At the LC-ωPBE-D3(BJ)/SMD//B3LYP-D4 level, aqueous Si–O bond cleavage by H2O, assisted by H3PO4, in the low-k organosilicate model cluster Si(CH3)2F-OSiH3 (3 further explicit waters, etchant at 1 mol/L, associative path) (remark: this method missed its lab check) shows an activation free energy at 25 °C (largest rise from the reactants or any earlier minimum) of 86.0 kJ/mol and a log₁₀(k_TST/s⁻¹) per bond (25 °C, [etchant] = 1 M) of -2.3.
At the ωB97M-V/SMD//B3LYP-D4 level, the aqueous cleavage of the Si-N bond of Si(SiH3)3-NHSiH3 (a cluster model of silicon-rich nitride) by HF with H3O⁺ (3 further explicit waters, etchant at 1 mol/L, its parts already together, associative path) (remark: this method missed its lab check; ωB97M-V's Si-N barriers are far below those from measured etch rates) shows an activation free energy at 25 °C (largest rise from the reactants or any earlier minimum) of 12.7 kJ/mol and a log10 k (Eyring, per bond, k in s⁻¹, 25 °C, 1 M preassociated etchant) of 10.6.
At the ωB97M-V/C-PCM//B3LYP-D4 level, the aqueous cleavage of the Si-N bond of SiF3-NHSiH3 (a cluster model of silicon nitride) by OH⁻ (6 further explicit waters, etchant at 1 mol/L, an alternative to the lowest path found, associative path) (remark: this method missed its lab check; ωB97M-V's Si-N barriers are far below those from measured etch rates) shows an activation free energy at 25 °C (largest rise from the reactants or any earlier minimum) of 61.8 kJ/mol.
At the PBE0-D3(BJ)/SMD//B3LYP-D4 level, the Sc-N bond cleavage of Sc(OH)F(H2O)-NHSc(OH)2(H2O) by aqueous H2O2 on a path conserving the O-O bond of H2O2, with Sc(OH)F(H2O)-NHSc(OH)2(H2O) a cluster model of ScN (3 further explicit waters, etchant at 1 mol/L, an alternative to the lowest path found, a path on which the metal first binds the new group) (remark: this method missed its lab check; the metal has fewer neighbors than in many solids, so may react far more easily than its film; the metal may hold too few waters; ωB97M-V's barriers on metals are below measured ones; forms with a further bridge, which can be much lower, were left out) shows an activation free energy at 25 °C (largest rise from the reactants or any earlier minimum) of 43.8 kJ/mol.
According to LC-ωPBE-D3(BJ)/SMD//B3LYP-D4, oxalic-acid-induced rupture of the Ge-O linkage in the Ge(OH)3-OGe(OH)3 cluster (a model of GeO2) in aqueous solution (3 further explicit waters, etchant at 1 mol/L, associative path) (remark: this method missed its lab check) has an activation free energy at 25 °C (largest rise from the reactants or any earlier minimum) of 59.7 kJ/mol and a log₁₀(k_TST/s⁻¹) per bond (25 °C, [etchant] = 1 M) of 2.3.
According to PBE0-D3(BJ)/SMD//B3LYP-D4, the reaction of H2SO4 with Al(OH)2(H2O)–NHAl(OH)2(H2O) (model compound for AlN) that cleaves the Al–N linkage in aqueous solution (3 further explicit waters, etchant at 1 mol/L, its parts already together, a path on which the metal first binds the new group) (remark: this method missed its lab check; the metal has fewer neighbors than in many solids, so may react far more easily than its film; the metal may hold too few waters; ωB97M-V's barriers on metals are below measured ones; forms with a further bridge, which can be much lower, were left out) has an activation free energy at 25 °C (largest rise from the reactants or any earlier minimum) of 66.2 kJ/mol and a log10 k (Eyring, per bond, k in s⁻¹, 25 °C, 1 M preassociated etchant) of 1.2.